Simulation summary

With r²SCAN, we obtain for interfacial Sn occupying Al or In lattice sites in the In0.5Al0.5As/InP(001) heterostructure (areal density 1.43 × 10¹⁴ cm⁻²) a substitutional impurity energy on the aluminum site in the bulk region of In0.5Al0.5As, referenced to the principal interface site of 0.07 eV and a substitutional impurity energy on the indium site in the bulk region of In0.5Al0.5As, referenced to the principal interface site of 0.02 eV.
With r2SCAN+rVV10 with HSE06 band edges, we obtain for P63/m Si3N4(0001) on P-3m1 CaI2(0001) a ΔEv (Si3N4 relative to CaI2) of 1.64 eV and a ΔEc (Si3N4 relative to CaI2) of 3.15 eV.
Calculations on the orthorhombic GeSe (100)/rhombohedral Ba2NF (10-11) interface with r2SCAN+rVV10 with HSE06 band edges yield a ΔEv (GeSe relative to Ba2NF) of -0.60 eV and a ΔEc (GeSe relative to Ba2NF) of -1.11 eV.
With r²SCAN, we obtain for GaAs (001) covered by RuO2 an interfacial energy per unit area (γ_int) of -1.68 J/m^2.
Calculations on cubic LaRh2 (100) on top of hexagonal LaCu2 (10-11) with r2SCAN+rVV10 yield a separation work of 2.94 J/m^2, a shortest interatomic distance across the interface of 2.48 angstrom and a ΔΦ (LaRh2 relative to LaCu2) of 0.69 eV.
With r2SCAN+rVV10 with HSE06 band edges, we obtain for the monoclinic HfSe3 (001)/anosovite-type Ta3N5 (001) interface a ΔEv (HfSe3 relative to Ta3N5) of -0.85 eV and a ΔEc (HfSe3 relative to Ta3N5) of -2.25 eV.
With r2SCAN with HSE06 band edges, we obtain for 6H-SiC (000-1) covered by GdB6 (remark: this method failed its lab check; 4f levels left out) an electron barrier height of 2.63 eV and a hole barrier height of 0.28 eV.
Calculations on Si-terminated CoSi (111) (FeSi structure) covered by Pb (001) with r2SCAN+rVV10 yield an ideal work of separation (W_sep) of 1.86 J/m^2, a metal–substrate work of adhesion Wa (not exceeding 2σ_metal) of 0.93 J/m^2, an angle of contact of 0 degrees and an interlayer distance at the interface of 1.53 angstrom.